Calculated properties

[B3LYP-D4/C-PCM with 12 explicit outer waters] [Ge(C2H4NO2)(OH)3(H2O)](aq), octahedral, singlet, ligand bound by 1 amine N and 1 carboxyl O; ligand, in any protonation state: glycinate: mean bond length from Ge to the ligand's carboxyl O = 1.942 Å, mean bond length from Ge to the ligand's amine N = 2.051 Å, mean bond length from Ge to hydroxide = 1.859 Å, mean bond length from Ge to water = 2.046 Å, number of hydrogen bonds donated to the outer waters = 5, number of hydrogen bonds accepted from the outer waters = 7